ωB97M-V/SMD//B3LYP-D4 with no outer waters and a literature proton hydration energy gives [Sr(H$_3$SiO$_4$)(H$_2$O)$_6$]⁺ + H$_2$O ⇌ [Sr(H$_3$SiO$_4$)(OH)(H$_2$O)$_6$] + H⁺ (aq) (ligand, in any protonation state: silicate) (remark: this method missed its lab check; the method's mean absolute error on like measurements is 4.1 log units) a pKa at 25 °C of 14.9 and a standard Gibbs energy of reaction at 25 °C of 84.9 kJ/mol.
r²SCAN-D4/SMD//B3LYP-D4 with no outer waters and a literature proton hydration energy gives [Bi(C$_6$H$_6$O$_7$)(H$_2$O)$_5$]⁺ = [Bi(C$_6$H$_5$O$_7$)(H$_2$O)$_4$] + H$_2$O + H⁺ (aqueous) (ligand, in any protonation state: citrate) (remark: the same calculation in ωB97M-V/SMD missed its lab check; the method's mean absolute error on like measurements is 4.0 log units) a pKa at 25 °C of -3.0.
ωB97M-V/SMD//B3LYP-D4 with no outer waters and a literature proton hydration energy gives the aqueous equilibrium [Ca(C5H7O2)(H2O)5]⁺ ⇌ [Ca(C5H7O2)(OH)(H2O)3] + H2O + H⁺ (ligand, in any protonation state: acetylacetonate) (remark: this method missed its lab check; the method's mean absolute error on like measurements is 4.1 log units) a pKa at 25 °C of 14.5 and a standard Gibbs energy of reaction at 25 °C of 82.6 kJ/mol.
ωB97M-V/SMD//B3LYP-D4 with 12 explicit outer waters predicts that the aqueous equilibrium [VO(NH3)(H2O)4]²⁺ ⇌ [VO(NH3)(OH)(H2O)3]⁺ + H⁺ (remark: this method missed its lab check; the method's mean absolute error on like measurements is 1.6 log units) has a pKa at 25 °C of 5.2 and a standard Gibbs energy of reaction at 25 °C of 29.5 kJ/mol.
LC-ωPBE-D3(BJ)/SMD//B3LYP-D4 with no outer waters and a literature proton hydration energy predicts that the aqueous equilibrium [Ce(C2H6O7P2)(OH)(H2O)5]⁺ ⇌ [Ce(C2H5O7P2)(OH)(H2O)4] + H2O + H⁺ (ligand, in any protonation state: 1-hydroxyethane-1,1-diphosphonate) (remark: the same calculation in ωB97M-V/SMD missed its lab check; the method's mean absolute error on like measurements is 4.1 log units) has a pKa at 25 °C of 3.0.
ωB97M-V/SMD//B3LYP-D4 with no outer waters and a literature proton hydration energy predicts that the reaction [Ba(C$_2$H$_6$O$_7$P$_2$)(H$_2$O)$_7$](aq) ⇌ [Ba(C$_2$H$_5$O$_7$P$_2$)(H$_2$O)$_6$]⁻(aq) + H$_2$O + H⁺(aq) (ligand, in any protonation state: 1-hydroxyethane-1,1-diphosphonate) (remark: this method missed its lab check; the method's mean absolute error on like measurements is 4.1 log units) has a pKa at 25 °C of 7.2 and a standard Gibbs energy of reaction at 25 °C of 41.3 kJ/mol.
ωB97M-V/C-PCM//B3LYP-D4 with no outer waters and a literature proton hydration energy predicts that the aqueous-phase deprotonation [Bi(C$_5$H$_7$O$_2$)(H$_2$O)$_6$]²⁺ → [Bi(C$_5$H$_7$O$_2$)(OH)(H$_2$O)$_2$]⁺ + H⁺ + 3 H$_2$O (ligand, in any protonation state: acetylacetonate) (remark: the same calculation in ωB97M-V/SMD missed its lab check) has a pKa at 25 °C of -2.3.
PBE0-D3(BJ)/SMD//B3LYP-D4 with no outer waters and a literature proton hydration energy gives [As(C$_3$H$_3$O$_4$)(OH)$_2$] = [As(C$_3$H$_2$O$_4$)(OH)$_2$]⁻ + H⁺ in aqueous solution (ligand, in any protonation state: malonate) (remark: the same calculation in ωB97M-V/SMD missed its lab check; the method's mean absolute error on like measurements is 4.1 log units) a pKa at 25 °C of 8.0.
DLPNO-CCSD(T)/CBS//B3LYP-D4 plus ωB97M-V/SMD solvation with no outer waters and a literature proton hydration energy gives the aqueous equilibrium [Co(C2H8N2)(H2O)4]³⁺ ⇌ [Co(C2H8N2)(OH)(H2O)3]²⁺ + H⁺ (ligand, in any protonation state: ethylenediamine) (remark: the same calculation in ωB97M-V/SMD missed its lab check; the method's mean absolute error on like measurements is 4.4 log units) a pKa at 25 °C of -3.8.
PBE0-D3(BJ)/SMD//B3LYP-D4 with no outer waters and a literature proton hydration energy predicts that the aqueous speciation reaction [Sb(H$_3$SiO$_4$)(OH)$_2$] + H$_2$O = [Sb(H$_2$SiO$_4$)(OH)$_2$(H$_2$O)]^- + H^+ (ligand, in any protonation state: silicate) (remark: the same calculation in ωB97M-V/SMD missed its lab check; the method's mean absolute error on like measurements is 4.1 log units) has a pKa at 25 °C of 14.8.
PBE0-D3(BJ)/SMD//B3LYP-D4 with 12 explicit outer waters predicts that the aqueous speciation reaction [Ru(C$_3$H$_2$O$_4$)(H$_2$O)$_4$] + H$_2$O = [Ru(C$_3$H$_2$O$_4$)(OH)(H$_2$O)$_4$]^- + H^+ (ligand, in any protonation state: malonate) (remark: the same calculation in ωB97M-V/SMD missed its lab check; the method's mean absolute error on like measurements is 2.2 log units) has a pKa at 25 °C of 12.0.
r²SCAN-D4/SMD//B3LYP-D4 with no outer waters and a literature proton hydration energy gives [Cr(C$_2$H$_8$NO)(OH)(H$_2$O)$_4$]³⁺(aq) ⇌ [Cr(C$_2$H$_6$NO)(H$_2$O)$_4$]²⁺(aq) + H$_2$O(aq) + H⁺(aq) (ligand, in any protonation state: ethanolamine) (remark: the same calculation in ωB97M-V/SMD missed its lab check; the method's mean absolute error on like measurements is 4.0 log units) a pKa at 25 °C of -3.0.
LC-ωPBE-D3(BJ)/SMD//B3LYP-D4 with no outer waters and a literature proton hydration energy gives the acid dissociation [Ru(C$_2$H$_4$NO$_2$)$_2$(H$_2$O)$_2$]⁺ ⇌ [Ru(C$_2$H$_4$NO$_2$)$_2$(OH)(H$_2$O)] + H⁺ in water (ligand, in any protonation state: glycinate) (remark: the same calculation in ωB97M-V/SMD missed its lab check; the method's mean absolute error on like measurements is 4.1 log units) a pKa at 25 °C of 4.9.
ωB97M-V/SMD//B3LYP-D4 with 12 explicit outer waters gives the aqueous deprotonation reaction [Ca(C$_4$H$_5$O$_6$)(H$_2$O)$_7$]⁺ → [Ca(C$_4$H$_4$O$_6$)(H$_2$O)$_5$] + H⁺ + 2 H$_2$O (ligand, in any protonation state: L-tartrate) (remark: this method missed its lab check; the method's mean absolute error on like measurements is 1.6 log units) a pKa at 25 °C of -0.7 and a standard Gibbs energy of reaction at 25 °C of -4.1 kJ/mol.
ωB97M-V/SMD//B3LYP-D4 with 12 explicit outer waters plus a DLPNO-CCSD(T) correction found without them predicts that the aqueous speciation reaction [B(C$_4$H$_4$O$_6$)(OH)] + H$_2$O = [B(C$_4$H$_4$O$_6$)(OH)$_2$]^- + H^+ (ligand, in any protonation state: L-tartrate) (remark: the same calculation in ωB97M-V/SMD missed its lab check; the method's mean absolute error on like measurements is 1.9 log units) has a pKa at 25 °C of -0.9.
ωB97M-V/SMD//B3LYP-D4 with no outer waters and a literature proton hydration energy predicts that the proton dissociation step [Ce(C$_6$H$_6$O$_7$)(H$_2$O)$_5$]^2+ <=> [Ce(C$_6$H$_5$O$_7$)(H$_2$O)$_5$]^+ + H^+ in water (ligand, in any protonation state: citrate) (remark: this method missed its lab check; the method's mean absolute error on like measurements is 4.1 log units) has a pKa at 25 °C of -1.7 and a standard Gibbs energy of reaction at 25 °C of -9.5 kJ/mol.
PBE0-D3(BJ)/SMD//B3LYP-D4 with 12 explicit outer waters gives the formation of [TaO(C$_2$O$_4$)(OH)$_3$]²⁻(aq) and H⁺(aq) from [Ta(C$_2$O$_4$)(OH)$_4$]⁻(aq) (ligand, in any protonation state: oxalate) (remark: the same calculation in ωB97M-V/SMD missed its lab check; the method's mean absolute error on like measurements is 2.2 log units) a pKa at 25 °C of 7.3.
ωB97M-V/SMD//B3LYP-D4 with 12 explicit outer waters plus a DLPNO-CCSD(T) correction found without them gives the proton dissociation step [Co(HSO$_4$)(H$_2$O)$_5$]^2+ <=> [Co(SO$_4$)(H$_2$O)$_5$]^+ + H^+ in water (ligand, in any protonation state: sulfate) (remark: the same calculation in ωB97M-V/SMD missed its lab check; the method's mean absolute error on like measurements is 1.9 log units) a pKa at 25 °C of -8.2.
ωB97M-V/SMD//B3LYP-D4 with no outer waters and a literature proton hydration energy predicts that the aqueous equilibrium [Pt(C3H4N2)(H2O)3]²⁺ ⇌ [Pt(C3H4N2)(OH)(H2O)2]⁺ + H⁺ (ligand, in any protonation state: imidazole) (remark: this method missed its lab check; the method's mean absolute error on like measurements is 4.1 log units) has a pKa at 25 °C of -1.9 and a standard Gibbs energy of reaction at 25 °C of -11.1 kJ/mol.
r²SCAN-D4/SMD//B3LYP-D4 with 12 explicit outer waters predicts that the aqueous equilibrium [Ni(C3H4N2)2(H2O)4]²⁺ ⇌ [Ni(C3H4N2)2(OH)(H2O)3]⁺ + H⁺ (ligand, in any protonation state: imidazole) (remark: the same calculation in ωB97M-V/SMD missed its lab check; the method's mean absolute error on like measurements is 2.6 log units) has a pKa at 25 °C of 6.5.
r²SCAN-D4/SMD//B3LYP-D4 with no outer waters and a literature proton hydration energy predicts that the aqueous equilibrium [Zr(C6H5O7)(OH)(H2O)4] ⇌ [Zr(C6H5O7)(OH)2(H2O)2]⁻ + H2O + H⁺ (ligand, in any protonation state: citrate) (remark: the same calculation in ωB97M-V/SMD missed its lab check; the method's mean absolute error on like measurements is 4.0 log units) has a pKa at 25 °C of 2.4.
ωB97M-V/SMD//B3LYP-D4 with no outer waters and a literature proton hydration energy gives the aqueous equilibrium [Hg(NO3)(H2O)5]⁺ ⇌ [Hg(NO3)(OH)(H2O)2] + 2 H2O + H⁺ (ligand, in any protonation state: nitrate) (remark: this method missed its lab check; the method's mean absolute error on like measurements is 4.1 log units) a pKa at 25 °C of -2.0 and a standard Gibbs energy of reaction at 25 °C of -11.7 kJ/mol.
PBE0-D3(BJ)/SMD//B3LYP-D4 with no outer waters and a literature proton hydration energy predicts that the loss of H⁺ and 2 H$_2$O from [Co(CH$_2$N$_5$)$_2$(H$_2$O)$_4$] to form [Co(CH$_2$N$_5$)$_2$(OH)(H$_2$O)]⁻ in water (ligand, in any protonation state: 5-aminotetrazolate) (remark: the same calculation in ωB97M-V/SMD missed its lab check; the method's mean absolute error on like measurements is 4.1 log units) has a pKa at 25 °C of 8.5.
ωB97M-V/SMD//B3LYP-D4 with no outer waters and a literature proton hydration energy predicts that [Ge(C$_2$H$_3$O$_2$)(C$_2$H$_4$O$_2$)(OH)$_3$] = [Ge(C$_2$H$_3$O$_2$)$_2$(OH)$_3$]⁻ + H⁺ in aqueous solution (ligand, in any protonation state: acetate) (remark: this method missed its lab check; the method's mean absolute error on like measurements is 4.1 log units) has a pKa at 25 °C of 0.1 and a standard Gibbs energy of reaction at 25 °C of 0.4 kJ/mol.